Calculated properties

At the HSE06 level, the (101) surface of PdTl2Br2Cl4 (I4/mmm) (11.3 Å film) shows a specific surface energy of 0.04 J/m2.
At the PBEsol level, a neutral vacant As site (VAs) in RuAsO4 (I4_1md, no. 109) (24-atom supercell, referenced to the pure elements) shows a formation energy E_f of 2.68 eV.
At the PBEsol level, Sc4PdGa3 (P4/mmm, no. 123) shows a bulk elastic modulus of 93 GPa.
At the PET-OMat-S (machine-learned potential) level, LiCa2Y3S6 (C2/m, no. 12) shows a bulk elastic modulus of 65 GPa.
At the PBEsol level, WRh6Sn (P4/mmm, no. 123) shows a density of states within about 0.4 eV of the Fermi energy of 0.688 states/eV per atom.
At the PET-OMAD-S (machine-learned potential) level, a neutral Al vacancy (next to 2 Al and 8 Mg) in BaMg9Al3 (P-1) (26-atom cell, from the pure elements) shows a formation energy E_f of 0.82 eV.
According to PBEsol, α-manganese molybdate (C2/m, no. 12) (remark: not the ground state) has a calculated largest E_g near the Fermi energy of 0.617 eV and a calculated electronic gap between occupied and empty levels of 0.617 eV.
According to r2SCAN-L, vanadium diselenide (R3m, no. 160) (remark: doubtful: it includes the strain energy of another functional's geometry) has a formation energy from the elements of -0.80 eV atom⁻¹.
According to PBEsol, neutral antisite Sb on the S sublattice (SbS) in Pd3Sb2S2 (I2_13, no. 199) (28-atom simulation cell) has a density of states within about 0.4 eV of the Fermi energy of 0.356 states/eV per atom.
According to HSE06, Fe incorporated on the Pt sublattice (FePt) in PtIn6 (P4/mmm, no. 123) (sublattice concentration 1/4) has a density of states within about 0.4 eV of the Fermi energy of 0.421 states/eV per atom, a DOS spin polarization near E_F of -0.81 %, a total spin moment per cell of 3.2 μ_B and a maximum spin magnetic moment on a single atom of 3.251 μ_B.
According to PBEsol, S substituting for O (4-fold site) in orthorhombic LaScO3 (Pnma) (1 in 24) has a substitution energy E_sub of 3.86 eV.
At the r2SCAN level, Se substituting for Bi in BaMn2Bi2 (I4/mmm) (1 in 10) (remark: not the ground state) shows a length of lattice vector a of 4.558 Å, a c lattice constant of 14.44 Å, a doped-site bond distance d_avg, averaged over the 4 nearest neighbours of 2.700 Å and a per-atom volume change ΔV/V_0 of -1.870 %.
At the HISS level, Hf7Ta (Im-3m, no. 229) shows an average volume per atom of 22.4 Å³/atom.
According to HSE06, As incorporated on the S sublattice (As_S) in Cu3VS3Se (R3m, no. 160) (sublattice concentration 1/12) has a calculated largest E_g near the Fermi energy of 1.534 eV and a calculated electronic gap between occupied and empty levels of 0.000 eV.
According to mBEEF, a (110)-oriented ScPt2Si surface (Cmcm, no. 63) (thickness t = 10.3 Å) has a density of states within about 0.2 eV of the Fermi energy of 0.362 states/eV per atom.
At the PBEsol level, Sc2VAsO8 (I-4m2, no. 119) (remark: doubtful: two programs disagree under PBEsol) shows a m_h* (harmonic average over directions) of 3.456 m0.
At the HISS level, the (001) surface of LaZrCu (Cmcm) (12.3 Å film) shows an electron work function of 3.48 eV.
According to r2SCAN, Pt incorporated on the Ir sublattice (PtIr) in FeIr3 (Pm-3m, no. 221) (16.7% Pt-doped) (remark: doubtful) has a density of states within about 0.4 eV of the Fermi energy of 0.793 states/eV per atom and a maximum spin magnetic moment on a single atom of 3.343 μ_B.
At the MACE-MPA-0+D3(BJ) (machine-learned potential) level, HfSHBr (R3m, no. 160) shows an elastic stiffness constant C44 of 10.80 GPa and a Poisson's ratio (Voigt–Reuss–Hill average) of 0.294.
According to PET-MAD-S 1.6 (machine-learned potential), a (11-20)-oriented MgCd3STe3 surface (P3m1, no. 156) (thickness t = 4.5 Å) has a specific surface energy of 0.22 J/m2.
At the r2SCAN+rVV10 level, a sheet of Nb4GeSe8 (C2/m) (1 layer) shows a formation energy from the elements of -0.85 eV atom⁻¹.
According to r2SCAN, a neutral vacant Pt site (VPt) in Ru3PtPd2Si3 (Pm, no. 6) (36-atom supercell, referenced to the pure elements) has a formation energy E_f of 1.67 eV.
At the HSE12s level, SrGaSi (P-6m2, no. 187) shows a calculated bandgap energy of 0.00 eV.
At the r2SCAN level, a (100)-oriented NaAgN2O4 surface (Fdd2, no. 43) (thickness t = 9.6 Å) shows a specific surface energy of 0.18 J/m2.